Ti3Rh2Pd3 in P-62m, No. 189 by DFT (r2SCAN) → plasma frequency 3.14 eV, rms Fermi velocity 2.52 ×10⁵ m/s, resistivity times mean free path 15.1 ×10⁻¹⁶ Ω m², lowest plasma frequency 2.27 eV, highest plasma frequency 4.39 eV, resistivity times mean free path along best axis 9.64 ×10⁻¹⁶ Ω m²
Cs2SrCd2Te4 in C2/m by r2SCAN+rVV10 → nearest neighbours (Cd–Te) 2.77 Å, nearest neighbours (Sr–Te) 3.30 Å, nearest neighbours (Cs–Te) 3.86 Å